Calculated properties

formula, system, method, remark, ground-state intrinsic atomic orbital (IAO) charge on the sulfur atom [e]
a-HfO₂/1L-WS₂ heterostructure, S atom (bonded to 3 W at 2.36 to 2.37 Å; 3.2 Å from the defect's centre; 1.4 Å into the monolayer WS2 from the other interface) at an S vacancy (charge 0; 1.5 Å into the monolayer WS2 from the interface) in a stack, HSE06 on HSE06+D3(BJ) geometries, one small model of the interface, -0.14
a-Al₂O₃/a-InGa₃Zn₂O₈ stack, added S atom (bonded to 3 O at 1.50 to 1.60 Å; 0.3 Å into the amorphous InGa3Zn2O8 from the interface) at an O vacancy with added S (charge +6; 0.3 Å into the amorphous InGa3Zn2O8 from the interface) in a stack, HSE06, one small model of the interface; includes a wider rearrangement of the stack; an unsure alignment; atoms move off their sites; the passivant doesn't stay bonded at the defect, 1.70